InAl4As2Sb3 [#8], -2% uniaxial strain along [010]
functional: DFT-r2SCAN
energy difference ΔE with respect to the unstrained lattice: 3.168 meV per atom
σ (uniaxial, tension positive): -1.859 GPa

LuScB2O6 [R-3], on the lattice of LuAlB2O6
functional: DFT-r2SCAN
remark: without LO-TO splitting
ω_max(Γ): 1354 cm^-1